DFT results

A (110) slab of TiMo2 (about 11 Å thick, with Ta for the outermost Ti) was studied in GGA-PBEsol, where its work function equals 4.70 eV.
Within HSE, the hexagonal BaSi2(10-11) surface (P6/mmm) (11.6 Å film) is found to have a work function of 2.98 eV.
the hexagonal SrHgSn(11-20) surface (P63mc) (7.4 Å film) was studied in GGA-PBEsol, where its work function equals 3.74 eV.
Within GGA-PBEsol, the (100) surface of LaPt (Cmcm) (3.9 Å film) is found to have a work function of 2.47 eV.